NbMoAs2 (C2) (3 + 3 superlattice) was studied in DFT-r2SCAN, where its average distance from Nb to its 6 nearest neighbors equals 2.605 Å and its average distance from Mo to its 6 nearest neighbors equals 2.578 Å.